First-principles data

NbCoNiAl (F-43m), neutral vacancy on the nickel sublattice (V_Ni), 32-atom simulation cell | HSE06 hybrid DFT | DOS near E_F (about ±0.4 eV): 0.298 states/eV per atom | degree of spin polarisation around E_F: 28.23 % | M_tot per cell: 18.02 Bohr magnetons | maximum local spin moment: 1.782 Bohr magnetons
ordered Sn0.375Ge0.625 (Cm), antimony-for-tin substitution (Sb_Sn) (site 3 of 3), on 1 of 12 sublattice sites | vdW-DF3-opt2 | DOS near E_F (about ±0.4 eV): 0.189 states/eV per atom
Mg3Rh3Ge (R-3m), neutral vacancy on the germanium sublattice (V_Ge), 28-atom simulation cell | HSE06 hybrid DFT | DOS near E_F (about ±0.4 eV): 0.222 states/eV per atom
Ba2AgIn2 (C2/m), thallium-for-indium substitution (Tl_In) (3-fold site), on 1 of 12 sublattice sites | DFT (PBEsol) | DOS near E_F (about ±0.4 eV): 0.595 states/eV per atom